Formula & Space group & System & Functional & Remark & Density of states within about 0.4 eV of the Fermi energy [states/eV per atom] \\
\hline
tetragonal PdAu$_3$ & I4/mmm, no. 139 & neutral Au monovacancy (site 1 of 2), 32-atom host supercell & DFT-PBEsol & - & 0.352 \\
orthorhombic ordered Hf$_{0.75}$Ti$_{0.25}$C & Cmmm, no. 65 & neutral Hf antisite on the Ti site, 32-atom host supercell & DFT-PBE & - & 0.151 \\
trigonal ordered NbWSe$_{2.5}$Te$_{1.5}$ & P3m1, no. 156 & neutral Nb antisite on the W site (site 2 of 2), 36-atom host supercell & DFT-r2SCAN & doubtful & 0.501 \\
trigonal TaNbN & P31m, no. 157 & O at the N position (site 1 of 2), 1 out of 9 & DFT-r2SCAN & - & 0.431 \\
hexagonal TaMoS$_4$ & P-6m2, no. 187 & neutral Ta monovacancy, 24-atom host supercell & PBE+D3(BJ) & - & 0.284 \\
tetragonal ordered PdPtSi$_{0.5}$Ge$_{1.5}$ & I4mm, no. 107 & - & DFT (LDA) & - & 0.221 \\
In4PAs2Sb & Cmmm & - & DFT-r2SCAN & - & 0.458 \\
CsCl-type TiRu & - & neutral Ti antisite on the Ru site, 32-atom host supercell & WC & - & 0.484 \\